Q: What does r2SCAN ΔSCF on r2SCAN+rVV10 geometries give for a surface Ni atom (bonded to 6 Al and 4 Ni, and to F of the adsorbate; 0.2 Å below the adsorbate-free surface's top heavy atom; one of 2 alike) beside reacted SF4 (split into S (on Al and Ni), 2 × F (on Al and Ni) and 2 × F (on Al)) on pristine NiAl(110) (at a coverage of 1.08/nm²) (remark: its lab check passed, but had no case like this; other products may be lower)?
A: The binding energy of the Ni 2p3/2 photoemission line (zero at the Fermi level, calibrated using one measured line) is 852.29 eV, the binding energy offset of the nickel 2p3/2 photoemission peak from the substrate's own peak is -0.58 eV, the ΔBE_initial(Ni 2p3/2) vs. substrate peak is -0.53 eV and the final-state term of ΔE_B(Ni 2p3/2) relative to the substrate peak is -0.05 eV.

Task: estimate the RPBE ΔSCF on r2SCAN+rVV10 geometries result for a surface Ni atom (bonded to H and 4 Si, and to Si of the adsorbate; 0.1 Å above the adsorbate-free surface's top heavy atom) beside reacted SiH3Cl (split into SiH3 (on Ni and Si) and Cl (on Si)) on clean (010) face of orthorhombic NiSi (Pnma, shortest axis b) (at a coverage of 0.89/nm²) (remark: its lab check passed, but had no case like this; the thin slab distorts; the surface is metastable, as it has a lower form; its calibration, in a metal, may not carry over; other products may be lower).
Answer: binding energy of the Ni 2p3/2 photoemission line (zero at the Fermi level, calibrated using one measured line) 853.23 eV